First-principles data

Ru(EtCp)2 adsorbed on hydroxylated monoclinic HfO2(-111), with 2.3 terminal OH and 2.3 bridging OH per nm², coverage 0.76 per nm², intact
functional: r2SCAN+rVV10
shortest bond from adsorbate C to surface Hf: 2.94 Å
largest Δd(Ru-C) on adsorption: -0.022 Å